Simulation summary

face-centered cubic palladium was studied in DFT (PBE), where its bulk modulus equals 170 GPa. When Pd (Fm-3m) is measured, the bulk modulus is 189 GPa (isothermal).